gaseous GaMe2(OPh), name: dimethyl(phenoxo)gallium by G0W0@ωB97X-D3(BJ)//ωB97X-D3(BJ) (remark: not checked against measurements) → BE of occupied level 8 (levels counted from the highest, degeneracies grouped) 13.8 eV, BE of occupied level 9 (levels counted from the highest, degeneracies grouped) 14.1 eV, BE of occupied level 10 (levels counted from the highest, degeneracies grouped) 14.2 eV, BE of occupied level 11 (levels counted from the highest, degeneracies grouped) 14.2 eV, BE of occupied level 12 (levels counted from the highest, degeneracies grouped) 14.8 eV, BE of occupied level 13 (levels counted from the highest, degeneracies grouped) 15.2 eV